hydrogen interstitial (H_i) in a-In-Ga-Zn-O with In:Ga:Zn = 3:2:1, simulation cell of 174 atoms, sample ID 3 | HSE06 (relaxed in HSE06) + transition-state theory with r²SCAN prefactors (remark: a learned potential made the glass; the activation energy is too high, to judge by measurements) | log10 of the diffusion pre-exponential factor D0 in cm²/s, charge state +1, 100 to 400 °C -0.1